Calculations on the second intermediate in the aqueous cleavage of the Si-N bond of Si(NH2)3-N(SiH3)2 (a cluster model of silicon nitride) by HF with H3O⁺ (3 further explicit waters, etchant at 1 mol/L, its parts already together, associative path; at this point: adduct) with B3LYP-D4/C-PCM yield a distance between the central Si and the leaving N of 1.748 angstrom, a Si–O distance to the incoming group of 1.643 angstrom and an angle of the new bond relative to the bond to the leaving group of 117 degrees. With r²SCAN+rVV10, we obtain for (tert-butyl)phosphine adsorbed on Si(110) at 1 ML H coverage (one H on every top-layer Si) (in-plane cell area 1.25 nm²) a shortest distance from the molecule's P to the surface's Si of 3.79 angstrom. Calculations on a Ga atom (bonded to 6 O; 3.51 Å from the defect) at an O vacancy holding one H (charge +1; as H on metal; the missing O was bonded to 2 In and 2 Zn; nearest metals Zn at 1.8 Å, Zn at 1.8 Å, In at 2.6 Å, In at 2.7 Å and Ga at 2.8 Å) in amorphous InGaZnO4 (cooled at 270 K/ps) with HSE06 on r²SCAN geometries (remark: such values missed their lab check; a learned potential made the glass; the sign means little, as η is near 1) yield a ⁷¹Ga quadrupole coupling constant (C_Q) of 8.8 MHz. Calculations on fluorine substituting for oxygen in amorphous indium gallium oxide with In:Ga = 1:5 (O site, d(Ga–O) = 1.85, 1.86 Å and d(In–O) = 2.18 Å in the defect-free cell) with HSE06 (relaxed in HSE06) (remark: a learned potential made the glass; not checked against measurements; one site in one model) yield a V_O filling energy per ½F₂ (charge 0 vacant, +1 occupied, εF at the CBM, negative if energy is released) of -3.86 eV and a V_O filling energy per ½F₂ (charge +2 vacant, +1 occupied, εF at the CBM, negative if energy is released) of -5.69 eV. With ωB97M-V//ωB97X-D3(BJ), we obtain for the entrance-channel complex of the gas-phase HCl + Si(NH₂)₄ → NH₃ + SiCl(NH₂)₃ reaction (singlet; second reactant: a molecular model of an amino group; surface modeled: silicon nitride) (remark: not checked against measurements) a 298 K enthalpy referenced to the isolated reactants of -34.9 kJ/mol. Calculations on ReF₆ on clean Cu(111) (molecularly adsorbed at 1.14 per nm²) with r²SCAN+rVV10 yield an energy cost of deforming the surface to its adsorbed geometry of 0.06 eV, a ΔE_def of the adsorbate of 0.88 eV, an interaction energy (E_int) of the distorted fragments, adsorbate and surface of -2.72 eV and an Ec^nl contribution to E_ads of -0.35 eV. With ωB97M-V//ωB97X-D3(BJ), we obtain for the gas-phase reaction Si(CH3)3(N(CH3)2) + Si(OH)(OSiH3)3 → Si(CH3)3(OSi(OSiH3)3) + HN(CH3)2 (second reactant: a molecular model of a lone silanol; surface modeled: silica) a ratio of the Eckart tunneling-corrected to the uncorrected rate constant for the highest TS at 100 °C of 1, a ratio of the Eckart tunneling-corrected to the uncorrected rate constant for the highest TS at 200 °C of 1, a ratio of the Eckart tunneling-corrected to the uncorrected rate constant for the highest TS at 300 °C of 1 and a ratio of the Eckart tunneling-corrected to the uncorrected rate constant for the highest TS at 400 °C of 1. With r2SCAN meta-GGA, we obtain for an O atom (bonded to 4 In; to 3 In without the defect; 2.69 Å from the defect) at interstitial H (charge -1; as H on metal; nearest metals In at 1.8 Å, In at 2.1 Å, In at 3.1 Å, In at 3.5 Å and In at 3.7 Å) in amorphous In-Ga-O with In:Ga = 3:1 (remark: such values missed their lab check; a learned potential made the glass; usually not the lowest form at this charge) a ¹⁷O quadrupole coupling constant (C_Q) of 2.58 MHz and an electric-field-gradient (EFG) asymmetry η of 0.18. With optB88-vdW//rev-vdW-DF2, we obtain for the reaction Ti(CH3CH(CH3)O)4(NH)* → Ti(CH3CH(CH3)O)4* + NH* on N/Ti-terminated TiN(100) (remark: this method puts whole depositions too far uphill) a reaction energy relative to isolated adsorbed species, without coadsorbate interactions of 0.56 eV. Calculations on a surface Co atom (bonded to 9 Co, and to Cl of the adsorbate; 0.1 Å above the adsorbate-free surface's top heavy atom; one of 5 alike) beside the adsorbed product of the step MoO2Cl* → MoO2* + Cl* (earlier: MoO2Cl2 dissociates at its bond to Cl) on clean Co(0001) surface (1.19 nm⁻² coverage) with r²SCAN ΔSCF on r²SCAN+rVV10 geometries (remark: its lab check passed, but had no case like this; the product may have lower forms; about the mean of a spin-split line) yield a binding energy offset of the cobalt 2p3/2 photoemission peak from the substrate's own peak of -0.10 eV, a ΔBE_initial(Co 2p3/2) vs. substrate peak of -0.12 eV and a final-state (screening) contribution to the Co 2p3/2 binding energy shift from the substrate line of 0.02 eV. Calculations on the gas-phase dissociative electron attachment e⁻ + MoCpCl → MoCp⁻ + Cl with B2GP-PLYP-D3(BJ)//ωB97X-D3(BJ) (remark: not checked against measurements) yield a reaction threshold energy from thermochemistry at 0 K of 4.54 eV. Calculations on the N vacancy in beta-silicon nitride [P6₃/m] (3-fold Si-coordinated N site, mean distance 1.73 Å, total magnetic moment 1 μB for q = +2 and 0 μB for q = +1) with HISS (remark: one charge is never the lowest (negative U)) yield a generalised configuration coordinate offset ΔQ between the +2 and +1 charge states of 3.31 amu^½ Å and a max. atomic displacement, +2/+1 of 0.47 angstrom. Calculations on the transition state for O diffusion into Al/Ir-terminated IrAl(110) (5 O adatoms per cell (9.8 per nm²), the least tightly bound one between its lowest-energy adsorbed and absorbed (up to 2.15 Å deep) states, the rest staying on the surface) with rev-vdW-DF2 (remark: the saddle leads to a state with another adatom moved) yield a height of O relative to the top atomic plane of the clean surface of 0.27 angstrom, a shortest d(O–Al) of 1.80 angstrom, a shortest d(O–Ir) of 1.97 angstrom, a distance from O to its nearest O neighbor in the adlayer of 2.35 angstrom and a net Bader charge of O of -1.32 e. Calculations on the gas-phase reaction SiCl(CH3)3 + Si(NH2)4 → Si(CH3)3(NH2) + SiCl(NH2)3 (second reactant: a molecular model of an amino group; surface modeled: silicon nitride) with ωB97X-D3(BJ) yield a r_Si–N (new bond in product 1) of 1.73 angstrom, a Si–N Mayer bond order in the first product (new bond) of 1.15, a Hirshfeld partial charge on the Si atom of the first product of 0.41 e, a length of the new silicon–chlorine bond in the second reaction product of 2.07 angstrom, a MBO of the newly formed Si–Cl bond in product 2 of 1.10 and a Hirshfeld atomic charge of Si in the second reaction product of 0.44 e. With r²SCAN+rVV10, we obtain for a free-standing (110) slab of tetragonal (P42/nmc) ZrO₂ with 8 cation layers (2 adsorbed H₂O per face per 26 Å² surface unit cell, indices based on a 3.6 × 3.6 × 5.2 Å unit cell) (remark: not checked against measurements) a d_1,2 (cation layers numbered from the surface, mean of both surfaces) of 2.542 angstrom, a d_2,3 (cation layers numbered from the surface, mean of both surfaces) of 2.538 angstrom, a d_3,4 (cation layers numbered from the surface, mean of both surfaces) of 2.545 angstrom and a d_4,5 (cation layers numbered from the surface, mean of both surfaces) of 2.542 angstrom. Calculations on an O atom (bonded to C, and to 3 Mo of the surface) of intact adsorbed tBuCOOH on clean Mo(110) surface (0.89 nm⁻² coverage) with r²SCAN ΔSCF on r²SCAN+rVV10 geometries (remark: its lab check passed, but had no case like this) yield an EB(O 1s) (EF = 0, calibrated to one experimental line) of 531.80 eV. With CCSD(T)//ωB97X-D3(BJ), we obtain for dissociative electron ionisation of an isolated TiI₃ molecule into TiI₂⁺, atomic iodine and 2 outgoing electrons (remark: not checked against measurements; some of this molecule's thresholds have a large triples correction; includes a large, rough spin-orbit shift) a reaction threshold energy from thermochemistry at 0 K of 10.72 eV. Calculations on the reaction [C4H9O3P]H* + HfCp(NMe2)3 → [C4H9O3P]Hf(C5H5)(NMe2)2* + HNMe2 (HfCp(NMe2)3 = (cyclopentadienyl)tris(dimethylamido)hafnium) at a full inhibitor layer of butylphosphonic acid (bound by BuPO3H2 + OH* → PC4H10O3* + H2O; 3.3 per nm²), less one molecule per cell, on a-HfO₂ with an OH site density of 6.7 sites/nm² (in-plane cell area 1.19 nm²) with HSE06-D3(BJ)//r²SCAN+rVV10 (remark: not checked against measurements; from a constrained structure, not a true saddle; one patch of a glass that a learned potential made) yield an energy of the transition state with respect to the separated reactants of -0.72 eV and an Ea from the adsorbed state of 0.59 eV. With ωB97M(2)//PBE0-D3(BJ), we obtain for the gas-phase reaction SnCpMe3 → SnCpMe2 + Me a BDE_298 of 291.5 kJ/mol. Calculations on an O atom (bonded to 1 Ga and 2 Zn; 3.82 Å from the defect) at interstitial H (charge +1; as a hydroxyl; nearest metals Zn at 2.2 Å, Ga at 2.5 Å, Ga at 2.8 Å, Zn at 2.8 Å and In at 3.0 Å) in amorphous InGaZnO_x (In/Ga/Zn molar ratio 3/1/2) with r2SCAN meta-GGA (remark: such values missed their lab check; a learned potential made the glass) yield a ¹⁷O quadrupole coupling constant (C_Q) of 2.06 MHz and an electric-field-gradient (EFG) asymmetry η of 0.88. With HSE06 hybrid DFT, we obtain for a complex of the Zn vacancy and N at the O position in wurtzite zinc(II) oxide (charge 0, spin 1/2, about C1 symmetry, nucleus: O with 4 Zn at 1.96 to 2.02 Å, 3.0 Å from the atom with the most spin) (remark: this charge is never the stable one) a p-projected spin magnetization within the atom's PAW sphere of 0.014 electrons. Calculations on HfNi₂Si₂ [I4/mmm] with r2SCAN meta-GGA (remark: not checked against measurements) yield a Hf-s fraction of the projected DOS at the Fermi energy of 1 %, a Hf p contribution to the projected density of states at the Fermi level of 1 %, a PDOS_Hf-d(EF)/ΣPDOS(EF) of 29 %, a Si-s fraction of the projected DOS at the Fermi energy of 2 %, a Si p contribution to the projected density of states at the Fermi level of 16 % and a PDOS_Si-d(EF)/ΣPDOS(EF) of 1 %. Calculations on Cu_ad on Al/Cu-terminated C2/m-CuAl(201̄) (outermost atoms shifted to the lowest minimum found at (1×1) periodicity, cell choice β = 125°) with PBEsol + transition-state theory with r²SCAN vibrations (remark: the same calculation in r2SCAN missed its lab check on pure metals' adatoms; this form of the face wouldn't be stable in equilibrium) yield a decimal logarithm of the defect diffusivity in cm²/s for surface migration along [01̄0] at 300 °C of -8.0, a base-10 logarithm of the surface mass-transport coefficient δD in cm³ s⁻¹ in the [01̄0] direction at 100 °C, stoichiometric material of -27.8, a base-10 logarithm of the surface mass-transport coefficient δD in cm³ s⁻¹ in the [01̄0] direction at 300 °C, stoichiometric material of -21.7 and a base-10 logarithm of the surface mass-transport coefficient δD in cm³ s⁻¹ in the [01̄0] direction at 400 °C, stoichiometric material of -20.0. Calculations on clean GaSb(110) with adsorbed HfCl₄ (molecularly adsorbed at 0.63 per nm²) with RPBE-D3//r²SCAN+rVV10 (remark: the same calculation in r2SCAN+rVV10 missed its lab check) yield an electronic adsorption energy ΔE_ads, exothermic negative of -0.84 eV.